Calculated properties

r²SCAN ΔSCF on r²SCAN+rVV10 geometries run on (101)-oriented α-cristobalite SiO2 with surface concentrations of 2.4 × 10¹⁴ OSi(CH3)3/cm² and 2.4 × 10¹⁴ OH/cm², C atom (in C5H8O2; bonded to 2 C and O) of reacted acetylacetone (enol) (turned into C6H11O2 (with CH3 from the slab, on Si)), adsorbed at a surface density of 0.61 × 10¹⁴ per cm² (remark: its lab check passed, but had no case like this; one of several forms of this termination; other products may be lower) finished: C 1s core ionization energy (relative to the vacuum level of the surface with no adsorbate, calibrated using one experimental peak) = 290.71 eV
LAK on r²SCAN geometries run on InGaZnO4 (amorphous, low density, 4.75 g/cm³), O atom (bonded to 2 In and 2 Zn; 2.70 Å from the defect) at an O vacancy holding one H (charge +1; as H on metal; the missing O was bonded to 1 In and 3 Zn; nearest metals Zn at 1.9 Å, In at 1.9 Å, Zn at 2.0 Å, Zn at 3.1 Å and Zn at 3.2 Å) (remark: such values missed their lab check; a learned potential made the glass) finished: nuclear quadrupole coupling constant C_Q of ¹⁷O = -2.48 MHz
transition-state theory on r²SCAN+rVV10 run on clean (0001) facet of Ru, reaction [C4H7O]* + Hf(OtBu)4 → OtBu* + [C4H7O]Hf(OtBu)3* (Hf(OtBu)4 = tetrakis(tert-butoxo)hafnium) at a full inhibitor layer of butanal (bound by butanal → C4H7O* + ½ H2; 3.8 per nm²), 1.57 nm² supercell, gas pressure 10 Pa (remark: not checked against measurements; from a constrained structure, not a true saddle; with estimated vibrations) finished: log10(ν / s⁻¹) of the reaction out of the adsorbed state at 250 °C = 11.8, log10 of the first-order rate constant for reaction of the adsorbed species, in s⁻¹, at 250 °C = -22.3
r²SCAN on r²SCAN+rVV10 geometries run on a free-standing (-111) film of 5 cation layers cut from monoclinic (P21/c) HfO2, with 2 × (O replaced by NH) on each face per 44 Å² cell (remark: not checked against measurements; sensitive to the arrangement of H) finished: size of the vacuum-level shift from one face to the other = 0.00 eV